Simulation summary

- TiMnCaSrO6 (No. 28): r2SCAN+U net moment 0.00 μB per atom
- Fr2IBr5 (P21/m): r2SCAN+rVV10 net moment 0.00 μB per atom
- Tl5AuI4 (P4/m): r2SCAN+rVV10 net moment 0.00 μB per atom
- Ca2HgTeO6 (P-1): DFT-PBEsol net moment 0.00 μB per atom
- Cl3AsF6 (No. 13): r2SCAN+D4 net moment 0.00 μB per atom
- PtGeTe (No. 198): r2SCAN+rVV10 net moment 0.00 μB per atom
- Cu5KS4 (No. 115): DFT-r2SCAN net moment 0.00 μB per atom
- Na2Ag2F13 (P1): DFT-r2SCAN net moment 0.06 μB per atom
- Bi2LiNa3 (No. 150): DFT-r2SCAN net moment 0.00 μB per atom
- FeMn3Ta2 (No. 194): DFT-r2SCAN net moment 0.00 μB per atom
- Al2KF7 (No. 127): DFT-r2SCAN net moment 0.00 μB per atom
- FeNbB (No. 189): DFT-PBE net moment 0.07 μB per atom